First-principles data

| crystal | space group | system | functional | result |
|---|---|---|---|---|
| Pb2ZnSn3S6 | C2/m | - | PBEsol | bulk modulus B 43 GPa |
| HgMgZn2SeTe3 | Pm | - | PBEsol | bulk modulus B 45 GPa |
| iodine monobromide | P21/c | under 4 GPa | r²SCAN+D3(BJ) | wavenumber of the lowest-lying optical phonon at the Brillouin zone centre (negative if imaginary) 26.88 1/cm |
| θ-Al2O3 | C2/m | at 1.5 GPa | r2SCAN | longest O–X distance (X = first-shell neighbor) 1.991 angstrom; relative change in volume ΔV/V0 -0.706 % |